Tl2CdSnTe4 (I-42m)
functional: r2SCAN+rVV10
shear modulus G: 15 GPa
Young's modulus: 38 GPa